Calculated properties

We ran mBEEF on rhombohedral Ta6Nb6Pd3Pt (R3, No. 146) and found that its calculated band gap is 0.00 eV. We ran HSE12s on a (110) film of Ta4WRu (about 9 Å thick) and found that its calculated band gap is 0.00 eV. We ran PBEsol on a (1 1 0)-oriented surface of tetragonal AuSn (P4/mmm, No. 123) (9.7 Å film) and found that its calculated band gap is 0.00 eV. When bulk AuSn (B8_1, P63/mmc) is measured, the band gap is 0 eV (a metal, no gap). When the (110) surface of Nb8Sn (I4/mmm) (13.9 Å film) is calculated with MS-B86bl, the calculated band gap is 0.00 eV.